When Mn substituting for Co at the coincidence interface of Si-terminated CoSi$_2$(111) with Ru(0001) (one solute per 0.86 nm² of interface, lattice-matched at 7:13 surface cells with a 5.2° twist, mismatch strain of 2% and 2% taken up by Ru) is calculated with r²SCAN (remark: not checked against measurements; an idealized interface, with no sites tried inside the Ru; the conductor would break within itself first), the free surface segregation energy, substitutional bulk CoSi$_2$ reference, solute at the Ru fracture surface, negative for binding is 0.04 eV.

When interfacial Hf in the coincidence cell of Cu(111) on Ta-terminated trigonal Ta$_2$N(0001) (solute coverage 1 atom per 0.72 nm², 13:9 coincidence cell, 13.9° rotation, Ta$_2$N strained -1.2% and -1.2%) is calculated with r²SCAN (remark: not checked against measurements; an idealized interface, with no sites tried inside the Ta2N; the conductor would break within itself first), the E$_{seg}$^FS, solute from a bulk substitutional site in Cu to the Ta$_2$N fracture surface (negative = binding) is 0.14 eV.

We ran rev-vdW-DF2 on the reaction 7/6 [Al(N(CH3)2)3]2(g) + TiI4(g) → TiAl(s) + 4/3 AlI3(g) + 7/2 HN(CH3)2(g) + 7/2 CH3NCH2(g) (remark: this method missed its lab check, putting depositions too far uphill) and found that its electronic energy change of the reaction, ΔE is 8.14 eV, its ΔG$_{rxn}$ (200 °C, each gas at 1 bar) is 2.68 eV, its ΔG$_{rxn}$ (300 °C, each gas at 1 bar) is 1.63 eV and its ΔG$_{rxn}$ (400 °C, each gas at 1 bar) is 0.59 eV.

When the aqueous equilibrium [Ni(C3H4N2)2(H2O)4]²⁺ ⇌ [Ni(C3H4N2)2(OH)(H2O)3]⁺ + H⁺ (ligand, in any protonation state: pyrazole) is calculated with PBE0-D3(BJ)/SMD//B3LYP-D4 with no outer waters and a literature proton hydration energy (remark: the same calculation in ωB97M-V/SMD missed its lab check; the method's mean absolute error on like measurements is 4.1 log units), the pKa value at 25 °C is 10.5.

When Sn-site Rh in cassiterite (SnO$_2$) (charge 0, spin 1/2, about D2h symmetry, nucleus: Sn with 6 O at 2.06 to 2.07 Å, 3.18 Å from the atom with the most spin, mean of 2 alike) is calculated with DD-PBE0 on HSE06 geometries (remark: the isotropic part lacks core polarization), the Fermi contact term of the ¹¹⁹Sn hyperfine interaction is 34.4 MHz and the ¹¹⁹Sn dipolar hyperfine coupling T (A∥ = a$_{iso}$ + 2T) is -0.64 MHz.

We ran r2SCAN+rVV10 + spin-orbit coupling on rhenium atom replacing indium in a free-standing InSe monolayer (remark: such values missed their lab check) and found that its (2+/+) defect level above the top of the valence band is -0.32 eV, its (2+/+) defect level below the bottom of the conduction band is 2.37 eV, its absolute (+2/+1) transition level (vacuum level = 0) is -6.56 eV, its (+/0) defect level above the top of the valence band is 0.61 eV, its donor ionization energy (+/0) is 1.44 eV and its absolute (+1/0) transition level (vacuum level = 0) is -5.63 eV.

We ran HSE06 on r2SCAN geometries on an H atom (of a hydroxyl; nearest O at 0.967 and 2.42 Å; its O has Ga at 2.01 Å (which has 5 O), Ga at 2.11 Å (5 O), Zn at 2.19 Å (4 O)) at interstitial H (charge -1; as a hydroxyl; nearest metals Ga at 2.5 Å, Zn at 2.6 Å, Ga at 2.7 Å, Zn at 2.8 Å and Ga at 3.0 Å) in amorphous Ga-Zn mixed oxide with a molar Ga-to-Zn ratio of 5:1 (remark: such values missed their lab check, which had only other elements; a learned potential made the glass; metals trap two of the electrons) and found that its ²H C_Q is 0.298 MHz and its asymmetry η$_Q$ of the quadrupole coupling tensor is 0.02.

We ran rev-vdW-DF2 on the reaction Ti(CH3CH(CH3)O)4* → Ti(CH3CH(CH3)O)3* + CH3CH(CH3)O* on Si-terminated C54-TiSi2(111) precovered with 7.7 Cl per nm² (1.82 nm² cell) (remark: this method missed its lab check on clean surfaces' barriers; the surface itself rearranges; an adsorbed state may be short-lived; the layer rearranges into a higher form than its reference, and a lower one may exist; may include a further rebuilding of the surface) and found that its forward barrier E$_a$,fwd, referenced to the adsorbed reactant is 0.83 eV.

We ran LAK on r2SCAN geometries on a Zn atom (bonded to 4 O and 1 H; to 4 O without the defect; 1.90 Å from the defect) at interstitial H (charge -1; as H on metal; nearest metals Zn at 1.7 Å, Zn at 1.8 Å, Zn at 1.9 Å, Zn at 2.6 Å and Zn at 3.3 Å) in amorphous Ga-Zn oxide (Ga:Zn = 1:2) (remark: such values missed their lab check; a learned potential made the glass; usually not the lowest form at this charge) and found that its ⁶⁷Zn quadrupole coupling constant (C_Q) is 14.6 MHz.

We ran ωB97M-V/SMD//B3LYP-D4 on the second intermediate in the aqueous cleavage of the Zr-O bond of ZrF3-OSi(OH)3 (a cluster model of a silicate of Zr) by H3PO4 (3 further explicit waters, etchant at 1 mol/L, a path on which the metal first binds the new group; at this point: with the bond whole and a new group other than water on the metal) and found that its Zr-O Wiberg bond order (bond to the leaving group) is 0.30, its IAO charge on the central Zr atom is 1.89 e and its leaving-oxygen IAO charge is -0.86 e.

When Zn2SnO4 (P4122) with Ce on 3.12% of the Zn sites (7.7×10²⁰ cm⁻³) (periodic array of neutral dopants, site beside 4 O, at the undoped r2SCAN lattice, no spin-orbit coupling) is calculated with r²SCAN (remark: not checked against measurements; the relaxation didn't fully converge), the doped-to-undoped band velocity ratio at the Fermi surface, corrected for supercell band folding is 0.98, the Bloch character of the unfolded band at the Fermi energy is 95 %, the cerium admixture in the band at the Fermi energy is 1.4 % and the projection of the pristine host band onto the atom the dopant replaces, at the Fermi surface is 1.0 %.

When an O atom (bonded to 3 In and 1 Zn at 2.04 to 2.28 Å) in amorphous In-Zn mixed oxide with a molar In-to-Zn ratio of 5:1 (defect-free, melt-quenched sample 6) is calculated with HSE06 on r2SCAN geometries (remark: such values missed their lab check; a learned potential made the glass), the C_Q(¹⁷O) is -3.23 MHz.

We ran r²SCAN on N_O defect near the interface between amorphous HfO$_2$ and the amorphous InGaZn$_4$O$_7$ beneath it (d = 4.0 Å from interface 2 into a-InGaZn$_4$O$_7$, first shell 1 Ga / 2 Zn) (remark: one site in one model; a metastable level in HSE06; the glass itself may hold the carrier; not converged with the cell's size; the same calculation in HSE06 missed its lab check) and found that its +3/+2 trap level above the valence band edge of amorphous InGaZn$_4$O$_7$ is 0.26 eV and its +2/+1 trap level above the valence band edge of amorphous InGaZn$_4$O$_7$ is 1.24 eV.

When a N–N defect pair (N$_\text{O}$–N$_\text{O}$) in cubic Y$_2$O$_3$ (charge +3, spin 1/2, about C1 symmetry, nucleus: O with 4 Y at 2.28 to 2.31 Å, 3.66 Å from the atom with the most spin) is calculated with HSE, the ¹⁷O principal hyperfine coupling constant (smallest in magnitude) is -1.37 MHz, the intermediate-magnitude principal value of the ¹⁷O hyperfine tensor is -1.40 MHz, the largest-magnitude principal value of the ¹⁷O hyperfine tensor is -8.73 MHz and the core contribution to the ¹⁷O Fermi contact term is 1.88 MHz.

We ran ωB97M-V/SMD//B3LYP-D4 on the oxidative attack of ClO⁻ on the Si–Si bond of the SiH(SiH$_3$)(OH)–SiH$_3$ cluster model of Si in water (etchant conc. 1 M, single-step oxidation, 3 added explicit H₂O) (remark: this method missed its lab check; the change with temperature is unreliable; only the oxidant's O transfer was searched, and its Cl transfer may be much faster) and found that its overall free-energy barrier ΔG‡ (80 °C, largest climb from the reactants or any earlier minimum) is 47.7 kJ/mol and its log10 of the per-bond transition state theory rate in s⁻¹ at 80 °C in 1 M etchant is 5.8.

When Al(CH$_3$)$_3$(ads) → Al(CH$_3$)$_2$(ads) + CH$_3$(ads) on Ni$_2$Al$_3$(10-11) with Al termination is calculated with harmonic transition-state theory on rev-vdW-DF2 (remark: this method missed its lab check on barriers; the saddle has no imaginary mode on a rigid slab), the log10(k$_f$/s⁻¹) at 200 °C is 12.8, the log10(k$_f$/s⁻¹) at 300 °C is 12.8, the log10(k$_f$/s⁻¹) at 400 °C is 12.7, the base-10 logarithm of the per-site reverse rate constant in s⁻¹ at 300 °C and unit coverages is 7.4 and the log10 of the reaction probability per gas-surface collision at 300 °C is 0.0.

We ran r2SCAN on HSE06 geometries on Si-site Cr in 3C-SiC [F-43m] (3C polytype, charge +1, spin 1/2, about D2d symmetry, nucleus: C with 4 Si at 1.88 to 1.90 Å, 4.74 Å from the atom with the most spin, mean of 4 alike) and found that its net spin within the atom's Voronoi cell is -0.007 electrons.

We ran HSE06//r2SCAN+rVV10 on GaN(0001) (0.75 ML OH and 0.25 ML H$_2$O filling the Ga top sites) + 7.6 HF adsorbed per nm² (lateral cell area of 1.05 nm²) (remark: a rebuilt layer, which a real surface needn't reach; the polar slab has an unscreened field; the starting surface has a lower form) and found that its vacuum potential energy step change from the unmodified surface, relative to the deep-slab potential is 0.76 eV.

When a N–F defect pair (N$_\text{O}$–F$_\text{O}$) in θ-Al$_2$O$_3$ [C2/m] (charge -1, spin 1/2, on the O site with 3 Al at a mean 1.83 Å and the O site with 4 Al at a mean 1.93 Å, about C1 symmetry, nucleus: Al with 4 O at 1.78 to 1.85 Å, 2.6 Å from the atom with the most spin) is calculated with HSE (remark: this charge is never the stable one; the isotropic part lacks core polarization), the isotropic hyperfine parameter a for ²⁷Al is 244 MHz and the b(²⁷Al) = (A$_∥$ − A$_{iso}$)/2 is 17.2 MHz.

When a C atom (in C4H13N2OSn; bonded to 3 H and N; one of 4 alike) of the adsorbed product of the step O-Sn(NMe2)3* + H2O → O-Sn(NMe2)2(OH)* + HNMe2 (earlier: Sn(NMe2)4 binds at O-H and loses NMe2 as HNMe2) on hydroxyl-covered wurtzite-type ZnO(0001) bearing 5.6 bridge-bonded OH groups per square nanometer (at a coverage of 0.92/nm²) is calculated with r2SCAN ΔSCF on r2SCAN+rVV10 geometries (remark: its lab check passed, but had no case like this; the slab has an unscreened polarization field; the slab's own field lowers the top's lines by roughly 0.2 eV against the substrate's; the product may have lower forms), the E$_B$(C 1s) (adsorbate-free surface E$_{vac}$ = 0, calibrated to one experimental line) is 288.73 eV.

We ran LAK on r2SCAN geometries on an O atom (bonded to 3 In and 1 Ga; to 2 In and 1 Ga without the defect; 2.39 Å from the defect) at interstitial H (charge -1; as H on metal; nearest metals Ga at 1.8 Å, In at 2.1 Å, In at 2.3 Å, In at 3.0 Å and Ga at 3.3 Å) in amorphous In-Ga mixed oxide with a molar In-to-Ga ratio of 1:1 (remark: such values missed their lab check; a learned potential made the glass; usually not the lowest form at this charge) and found that its C_Q(¹⁷O) is 2.12 MHz.

When P adlayer on the mixed Al/Ru-terminated RuAl(110) surface (simulation cell of 1.01 nm² in the surface plane) is calculated with optB88-vdW//rev-vdW-DF2 (remark: not checked against measurements; at best metastable in rev-vdW-DF2; a forced packing, past saturation), the adlayer formation energy per adsorbate at 17.8/nm², with gaseous PH$_3$ and H$_2$ as reference states is -0.57 eV.

When a Cl interstitial defect in tetragonal TiAlN$_2$ [I4$_1$/amd] (another low-energy site, Cl kicks out an N and takes its site, Cl next to 3 Al, 3 Ti and 5 N, host N displaced off lattice sites, 0.24 Å from the nearest ideal N site) is calculated with r²SCAN (remark: not checked against measurements; the small cell strains the interstitial, raising its energy), the relative site energy vs. the most stable r2SCAN site, Cl next to 3 Al and 3 Ti and 5 N, with host N displaced off the lattice sites, ZPE not included is 0.15 eV.

When Sb at the Σ7 (321)[-111] symmetric tilt grain boundary in bcc Mo (one impurity atom per 0.93 nm²) is calculated with GGA-PBEsol (remark: the same calculation in r2SCAN missed its lab check), the minimum segregation energy over all sites, relative to a substitutional site in bulk Mo (negative if bound) is -0.99 eV.

We ran PBEsol at r2SCAN's lattice on a vacancy–C defect pair (Va$_\text{O}$–C$_\text{O}$) in o-HfO$_2$ [Pca2$_1$] (C1-symmetric defect at the 3-fold O site, q = +2) and found that its carbon–oxygen bond distance in the defect center is 1.489 Å.

We ran HSE on La,Cl-codoped polar orthorhombic Hf$_{0.5}$Zr$_{0.5}$O$_2$ (Pca2₁) with La on 6.25% of cation sites and Cl on 3.12% of anion sites (0 GPa, Hf$_{15}$Zr$_{15}$La$_2$O$_{62}$Cl$_2$ quasirandom supercell, single configuration, single domain, 1-axis on the long axis, 3-axis on the polarization vector as defined from cubic fluorite) (remark: not checked against measurements) and found that its e$_{33}$ is -1.42 C/m2, its e$_{31}$ is -2.08 C/m2, its e$_{32}$ is -1.93 C/m2, its e$_{15}$ is -0.34 C/m2 and its e$_{24}$ is 0.59 C/m2.

When wz-ZnO:Na,Sc with 8.33% Na and 8.33% Sc as percentages of all cation sites (0 GPa, Zn$_{40}$Na$_4$Sc$_4$O$_{48}$ quasirandom supercell, single configuration, one polar domain) is calculated with GGA-PBEsol (remark: not checked against measurements), the e$_{33}$ is 1.33 C/m2, the e$_{31}$ is -0.59 C/m2, the e$_{15}$ is -0.43 C/m2 and the effective thin-film piezoelectric coefficient e$_{31}$,f is -1.38 C/m2.

When a single interstitial In atom in a-Ta$_{50}$C$_{25}$N$_{25}$ (atom relaxed after insertion at the largest voids, unweighted mean over sites) is calculated with r²SCAN (remark: a learned potential made the glass), the Bader effective charge of In at the easiest hop's saddle, positive for electron loss is 0.28 e, the Bader atomic volume of In at the saddle point of the lowest-barrier jump is 17.9 Å3, the local magnetic moment of In at the transition state of the lowest-barrier jump is 0 μB and the nearest-neighbour distance of In at the saddle point of the lowest-barrier hop is 2.26 Å.

We ran HSE06 ΔSCF on r2SCAN geometries on an O atom (neighbours Zn at 1.88 Å (which has 4 O), Zn at 1.89 Å (4 O), Zn at 1.92 Å (3 O), Zn at 2.37 Å (4 O); 2.66 Å from the defect) at interstitial H (charge -1; as H on metal; nearest metals Zn at 1.7 Å, Zn at 1.7 Å, Zn at 3.1 Å, Zn at 3.1 Å and Zn at 3.3 Å) in amorphous In-Ga-Zn oxide (In:Ga:Zn = 1:3:6) (remark: not checked against measurements; a learned potential made the glass; usually not the lowest form at this charge; without the cell's charged background, about 0.2 eV higher per unit of positive charge) and found that its ΔE$_B$(O 1s) with respect to the pristine-film O average is -0.99 eV.

We ran rev-vdW-DF2 on the band of the umbrella of CH3 bonded to C (2 modes per cell) at the reacting site after the step ZnEt2 → ZnEt* + Et* on Rh(111) (clean) (lateral cell size 1.0 nm²) (remark: such values missed their lab check in r2SCAN+rVV10; the product may have lower forms) and found that its intensity-weighted mean harmonic frequency is 1355 1/cm.

When H$_2$ on the Ru(0001) surface at a cod precoverage of 1.9 molecules nm⁻² (1.59 nm² cell, cod: 1,5-cyclooctadiene) is calculated with RPBE//rev-vdW-DF2 (remark: the same calculation in rev-vdW-DF2 missed its lab check on clean surfaces; an adsorbed state may be short-lived; only a state on top of the layer, and a chemisorbed one may have been missed), the adsorption energy, with more negative values meaning stronger binding is 0.01 eV.

We ran r2SCAN ΔSCF on an O atom (of a hydroxyl; neighbours Zn at 2.01 Å (which has 4 O), Zn at 2.11 Å (4 O), In at 2.21 Å (6 O); H at 0.975 Å; 0.98 Å from the defect) at interstitial H (charge -1; as a hydroxyl; nearest metals In at 2.4 Å, Zn at 2.5 Å, Zn at 2.5 Å, In at 2.6 Å and Zn at 3.4 Å) in amorphous In-Zn mixed oxide with a molar In-to-Zn ratio of 1:2 (remark: a learned potential made the glass; it may ionize in a larger cell; metals trap two of the electrons, and in HSE06 such forms are almost never as stable as charge +1; without the cell's charged background, about 0.2 eV higher per unit of positive charge) and found that its ΔE$_B$(O 1s) with respect to the pristine-film O average is 1.72 eV.